First-principles data

Sr2ZnS3 (Pnma), (101) surface by r²SCAN → E_surf 0.62 J m⁻²
Sn2SrO3 (Pnma) by HSE06, on the structure from r2SCAN+rVV10, of the electrons alone, at long wavelengths → Δn (HSE06) 0.041, refractive index n (HSE06) 2.218
SnRb2Te5 (I4/mcm) by HSE06 → calculated minimum direct band gap 1.09 eV
Zn9Pd2Sr (I41/amd) by r²SCAN → average volume per atom 16.2 Å^3/atom
PbRb2O3 (Pnma) by HSE06 → calculated minimum direct band gap 2.74 eV
AlGaMgSe4 (I-4) by Boltzmann equation in r2SCAN+rVV10 → relative coherence contribution to the lattice thermal conductivity at room temperature (BTE, r2SCAN) 1.00 %, ratio of maximum to minimum directional lattice thermal conductivity at room temperature from the Boltzmann transport equation with the r2SCAN functional 1.39, lattice thermal conductivity along the least conductive direction at room temperature (BTE, r2SCAN) 6.75 W m-1 K-1, average frequency-normalised phonon linewidth at room temperature (Boltzmann transport, r2SCAN) 0.80 %, r²SCAN+rVV10 κ_l,avg at room temperature 7.62 W m-1 K-1
In2Te2S (Imm2) by HSE06 → calculated minimum direct band gap 1.82 eV
Sc4Al4O11 (P1) by r²SCAN → modulus of rigidity 121 GPa, E 304 GPa